First-principles data

When the conversion of surface-bound Me-amd and H₂O into surface-bound HMe-amd and OH on ruthenium (0001) (HMe-amd: N,N'-dimethylacetamidine, Me-amd: N,N'-dimethylacetamidinate) is calculated with RPBE//rev-vdW-DF2, the activation barrier from the separately adsorbed reactants is 0.47 eV.

When the reaction Rh(CH2CHCH2)* + O* → Rh* + CH2CHCH2O* on Rh(111) is calculated with optB88-vdW//rev-vdW-DF2 (remark: the same calculation in rev-vdW-DF2 missed its lab check; the saddle is only one stage's, and another may be higher; DFT didn't follow the whole path), the activation barrier from the separately adsorbed reactants is 1.68 eV.

We ran RPBE//rev-vdW-DF2 on the reaction BH3* + F* → BH2* + HF* on Mo(110) precovered with 10.7 F per nm² (1.12 nm² cell) (remark: the layer rearranges into a higher form than its reference, and a lower one may exist; the layer has a lower arrangement that the search missed) and found that its activation barrier from the separately adsorbed reactants is 1.86 eV.

We ran RPBE//rev-vdW-DF2 on the reaction Ir(acac)3* + O* → Ir(acac)2* + CH3C(O)2CHC(CH3)O* on Ir(111) precovered with 5.0 O per nm² (1.61 nm² cell, acac: acetylacetonate) (remark: the barrier may be too low, as DFT didn't follow the whole path; the path may rise further; only an estimate, as no saddle converged) and found that its activation barrier from the separately adsorbed reactants is 2.70 eV.